otherwise H-covered Si(001)-2×1 with unrebonded SB steps, reaction SiH3Cl(g) → SiH3* + Cl* (dissociative adsorption) at two neighbouring atoms of a step's edge (bare Si and bare Si), 4.73 nm² cell by rev-vdW-DF2//r2SCAN+rVV10 (remark: not checked against measurements) → adsorption energy prior to reaction, negative for binding -0.30 eV, reaction energy from separated reactants to product -2.34 eV
amorphous SiO2 with 4.1 OH groups per square nanometer, reaction O-SiHMe2* + H2O → O-SiMe2(OH)* + H2 (co-reactant's ligand exchange; following O-H* + SiH2Me2 → O-SiHMe2* + H2; the grafted Si is bonded to one O of the surface), cell cross-section 1.45 nm² parallel to the surface by rev-vdW-DF2//r2SCAN+rVV10 (remark: not checked against measurements; one patch of a glass that a learned potential made) → adsorption energy prior to reaction, negative for binding -0.47 eV, E(separated products) − E(separated reactants) -1.24 eV, reaction energy for the lowest-energy site found, between separated reactants and separated products -1.31 eV, pre-desorption reaction energy, from separated reactants to adsorbed products -1.28 eV, ΔE_des of the gaseous product 0.04 eV
amorphous Si3N4 surface terminated with 4.3 NH2 and 4.3 NH per nm², etch step (*N)2Si(OH)2 + H2O(g) → (*N)Si(OH)3 + *NH (H2O breaking the Si-N back bond; once the site has reacted with 1 H2O), central Si with r(Si–O) = 1.63, 1.66 Å and r(Si–N) = 1.75, 1.79 Å before reaction, scissile bond 1.75 Å, A_cell = 1.16 nm² by rev-vdW-DF2//r2SCAN+rVV10 (remark: not checked against measurements; one patch of a glass that a learned potential made; one site of one small amorphous model; the surface is metastable, as it has a lower form) → pre-reaction adsorption energy (negative = favorable) -0.54 eV, ΔE_rxn (separated reactants → product, best site found) -1.15 eV
otherwise H-covered Si(001)-2×1, reaction SiH2Cl2(g) → SiH2Cl* + Cl* (dissociative adsorption) at neighbouring atoms of two dimers in one row (bare Ge and bare Ge), 2.36 nm² cell by r2SCAN+rVV10 (remark: not checked against measurements) → adsorption energy prior to reaction, negative for binding -0.41 eV, reaction energy from separated reactants to product -1.76 eV
Ge(100)-(2×1), with one Br on each dimer atom, etch step (*Ge)2(*GeBr)GeBr + HBr(g) → (*Ge)2GeBr2 + *GeHBr (HBr breaking the Ge-Ge dimer bond), 1.28 nm² cell by rev-vdW-DF2//r2SCAN+rVV10 (remark: not checked against measurements) → pre-reaction adsorption energy (negative = favorable) -0.19 eV, product energy relative to the separated reactants 0.38 eV
OH-functionalized (0001) surface of 4H-SiC (one Si–OH bond per top Si atom), etch step (*C)3Si(OH) + H2O(g) → (*C)2Si(OH)2 + *CH (H2O breaking the Si-C back bond), computational cell spanning 0.98 nm² in the surface plane by HSE06-D3(BJ)//r2SCAN+rVV10 with a ωB97M-V cluster correction (remark: not checked against measurements; on the hexagonally stacked one of this polytype's two terraces) → pre-reaction adsorption energy (negative = favorable) -0.41 eV, product energy relative to the separated reactants 1.94 eV
hydrogen-covered Si(001)-(2×1) surface, apart from the reaction site, with one arsenic atom in the nearest equivalent top-layer site that has no bond to the reaction site, reaction Si2H6(g) → SiH3* + SiH3* (dissociative adsorption) at the two atoms of one dimer (bare Si and bare Si), bare As (no H), cell area 2.36 nm² by rev-vdW-DF2//r2SCAN+rVV10 (remark: not checked against measurements) → adsorption energy prior to reaction, negative for binding -0.44 eV, reaction energy from separated reactants to product -2.51 eV